wurtzite AlN, pair made of zinc substituting for aluminum and beryllium substituting for aluminum
functional: HSE06
total spin moment for q = -1: 1 μB
total spin moment for q = -2: 0 μB

CaFe2P2 (I4/mmm), (001) surface, ending in Ca over P and, on the other side, ending in P over 2 Fe
functional: r²SCAN
mean specific surface energy: 1.18 J m⁻²
average isotropic surface stress (positive = tensile): -0.2 N/m